Calculated properties

With HISS, we obtain for F_O in alpha-quartz SiO₂ (net spin 0 μB at charge +1 and 1 μB at charge 0) (remark: one charge is never the lowest (negative U); one vibration describes it poorly; from an extrapolated curve; such values missed their lab check) a dimensionless Huang–Rhys coupling constant S for the defect relaxing in charge state 0 from its charge +1 geometry of 92.